{"formula": "ThB4", "sg": "P4/mbm, No. 127", "xc": "derived from the RPA on the volume (on r²SCAN's orbitals)", "mass of Th per volume by the RPA [g/cm³]": 7.16}
{"formula": "Th2SnN2", "sg": "I4/mmm, No. 139", "xc": "derived from the RPA on the volume (on r²SCAN's orbitals)", "mass of Th per volume by the RPA [g/cm³]": 6.70}
{"formula": "Th3Si4", "sg": "Immm, No. 71", "xc": "derived from the RPA on the volume (on r²SCAN's orbitals)", "mass of Th per volume by the RPA [g/cm³]": 7.37}
{"formula": "Th3B2C3", "sg": "P2/m, No. 10", "xc": "derived from the RPA on the volume (on r²SCAN's orbitals)", "mass of Th per volume by the RPA [g/cm³]": 9.05}
{"formula": "Th4Ge3N2", "sg": "C2/m, No. 12", "xc": "derived from the RPA on the volume (on r²SCAN's orbitals)", "mass of Th per volume by the RPA [g/cm³]": 7.25}